AgGeSeS2 in C2/m, +1.5% (001) biaxial strain / r2SCAN+SOC / electronic DOS in a window of about ±0.2 eV centered on the Fermi energy 0.604 states/eV per atom
PtSeTe in P-3m1, -0.75% uniaxial deformation along [1-100] / BEEF-vdW / electronic DOS in a window of about ±0.2 eV centered on the Fermi energy 0.400 states/eV per atom / energy relative to the unstrained structure 0.375 meV/atom / uniaxial stress σ (positive in tension) -0.693 GPa
Zr2TiSe4Te2 in C2/m / optB86b-vdW / electronic DOS in a window of about ±0.2 eV centered on the Fermi energy 0.275 states/eV per atom
FeIrRhGe in F-43m / r2SCAN / electronic DOS in a window of about ±0.2 eV centered on the Fermi energy 1.179 states/eV per atom / ⟨v_F⟩ 2.249 10⁵ m/s / electron spin polarization in an energy window around E_F -54.44 % / largest local spin magnetic moment μ_spin 3.250 Bohr magnetons
CaRuAs in P-6m2 / PBEsol+SOC / electronic DOS in a window of about ±0.2 eV centered on the Fermi energy 0.880 states/eV per atom
CaRhSn3 in I4mm / LDA / electronic DOS in a window of about ±0.2 eV centered on the Fermi energy 0.375 states/eV per atom
ScAg2In4 in P4/mmm / LDA / electronic DOS in a window of about ±0.2 eV centered on the Fermi energy 0.369 states/eV per atom
face-centered cubic V / LDA / electronic DOS in a window of about ±0.2 eV centered on the Fermi energy 1.673 states/eV per atom / ⟨v_F⟩ 3.658 10⁵ m/s / total energy with respect to the body-centered cubic phase 285.2 meV/atom
PtNi3Al4 in Im-3m / PBEsol / electronic DOS in a window of about ±0.2 eV centered on the Fermi energy 0.397 states/eV per atom
IrCu2Al in P2/m / PBEsol / electronic DOS in a window of about ±0.2 eV centered on the Fermi energy 0.372 states/eV per atom / ⟨v_F⟩ 5.961 10⁵ m/s / G_VRH 75.28 GPa / isotropic Young's modulus in the Voigt–Reuss–Hill (VRH) scheme 200.7 GPa / free-carrier plasma energy averaged over all directions 5.938 eV / direction-averaged ρλ 10.44 10⁻¹⁶ Ω m²
Ti3ReNi2 in P4/mmm, -1.5% uniaxial deformation along [100] / r2SCAN+rVV10 / electronic DOS in a window of about ±0.2 eV centered on the Fermi energy 0.994 states/eV per atom / energy relative to the unstrained structure 1.733 meV/atom / uniaxial stress σ (positive in tension) -3.018 GPa
WC-type HfS / WC / electronic DOS in a window of about ±0.2 eV centered on the Fermi energy 0.071 states/eV per atom